## In4N3P (space group P-43m, No. 215), phosphorus-site silicon, 1 of 4 replaced
DFT (r2SCAN) results
substitution energy E_sub: 2.7 eV

## Mo2WC3 (space group R32)
DFT (PBE) results
(ρλ)_c: 36.70 10⁻¹⁶ Ω m²
energy relative to the composition-weighted average of WC and MoC in their P-6m2 forms: -0.385 meV/atom